Calculated properties

We ran r2SCAN molecular dynamics on the recoil ejection of AlCl from the surface of aluminum (111) (clean starting surface, added chlorine coverage 10.9 nm⁻²) (kick along the outward normal to the group fragment of 1 Al and 1 Cl as a whole with ligands that it shared with its neighbours, which has 7 Al-Al and 1 Cl-Al bonds to the surface and whose Al lies 5.66 Å below the highest atom, 0.83 nm² cell at 0 K, one trajectory after a recoil of 3.125 eV) and found that its magnetic moment within the fragment of 1 Al and 1 Cl's atomic spheres (at 192.46 fs) is 0.00 μB, its magnetic moment within the fragment of 1 Al and 1 Cl's atomic spheres (at 254.79 fs) is 0.00 μB, its magnetic moment within the fragment of 1 Al and 1 Cl's atomic spheres (at 317.13 fs) is 0.00 μB, its magnetic moment within the fragment of 1 Al and 1 Cl's atomic spheres (at 367.77 fs) is 0.00 μB, its magnetic moment within the fragment of 1 Al and 1 Cl's atomic spheres (at 418.42 fs) is 0.00 μB and its magnetic moment within the fragment of 1 Al and 1 Cl's atomic spheres (at 472.96 fs) is 0.00 μB.